Simulation summary

Cs2CdSe2 (Ibam) | PBEsol | G_VRH 6.45 GPa | Hill-averaged Young's modulus 17.38 GPa | highest Γ-point phonon frequency of the simulation cell 188.2 cm^-1 | VRH Poisson's ratio 0.348 | polycrystalline longitudinal sound velocity 2.408 km s⁻¹ | vt (polycrystal) 1.163 km s⁻¹
WMnNiAl (F-43m) | MACE-MPA-0 (machine-learned potential) | bulk elastic modulus 188 GPa
CaMgLaGa (F-43m) | LAK | ΔEf -0.36 eV atom⁻¹
HfV4W (F-43m) | HSE03 | volume 14.9 Å³/atom
BaRhCoAs2 (I-4m2) | HSE06 | ΔEf -0.70 eV atom⁻¹
La3ScO (Pm-3m) | r2SCAN+SOC | volume 26.9 Å³/atom
NaBaAgSnS4 (I-4), under 3 GPa | r2SCAN+D3(BJ) | volume 23.8 Å³/atom
Y3MoO6 (R-3) | PBEsol | largest local spin magnetic moment μ_spin 1.625 μB
Li2AgBiBr6 (R3), +3% biaxial strain in the (0001) plane, other dimensions held | PBEsol+D3(BJ) | computed bandgap energy 2.37 eV
CsO3 (P21) | PBEsol (remark: doubtful: it relaxed to a cell whose proportions differ from the given one's by over 8%) | ΔEf -0.65 eV atom⁻¹
Ba3Hf2O7 (I4/mmm), +1.5% (100) biaxial strain | PET-OMat-S (machine-learned potential) | elastic strain energy 5.636 meV per atom | average in-plane normal stress (+ tensile, − compressive) 3.593 GPa
Ag2Cu (P4/mmm) | r2SCAN-L | mean density of states in a window of roughly ±0.2 eV centred on EF 0.291 states/eV per atom